Simulation summary

Q: What does GGA-PBEsol give for tetragonal La4P3Se (I4/mmm, tetragonal) (on the lattice of Y4P3Se)?
A: The N(E) within ~0.2 eV of E_F is 0.256 states/eV per atom.